DFT results

## amorphous indium tungsten zinc oxide (In:W:Zn = 3:1:2 in atomic ratio) with interstitial hydrogen, charge: -1, H–Zn bond: 1.68 Å, H–In bond: 1.93 Å, nearest O to H: 2.74 Å
r2SCAN meta-GGA results
remark: a learned potential made the glass; this method's wavenumbers just missed their lab check
highest harmonic wavenumber of H: 1466 cm-1
Bader charge of H: -0.45 e